{"formula": "chalcopyrite ZnSnN2", "sg": "I-42d", "xc": "HSE06", "theoretical band gap [eV]": 1.19}
{"formula": "hexagonal MgSe (magnesium selenide)", "sg": "#194", "xc": "DD-r2SCANH with spin-orbit coupling", "theoretical band gap [eV]": 3.79, "experiment": "MgSe (zinc blende, F-43m): band gap = 4.05 eV (300 K)"}
{"formula": "rhombohedral TlAgF2 (thallium silver fluoride)", "sg": "#166", "xc": "DD-RSH-CAM with spin-orbit coupling", "theoretical band gap [eV]": 3.52}
{"formula": "tetragonal SrGeF6", "sg": "#84", "xc": "G0W0 with spin-orbit coupling", "theoretical band gap [eV]": 11.07}
{"formula": "trigonal B3S4F", "sg": "#152", "xc": "HSE06", "theoretical band gap [eV]": 4.10}
{"formula": "triclinic NaSr4GdYAlB6O18", "sg": "#1", "xc": "r2SCAN", "theoretical band gap [eV]": 4.77}
{"formula": "monoclinic AlAsS4", "sg": "#14", "xc": "HSE06+D3", "theoretical band gap [eV]": 2.78}
{"formula": "NaMgSF", "sg": "Pnma", "xc": "HSE06", "theoretical band gap [eV]": 4.15}